[PET-OMAD-S (machine-learned potential)] InScN2 (P-4m2, tetragonal) (remark: without LO-TO splitting): ω_max(Γ) = 585 cm^-1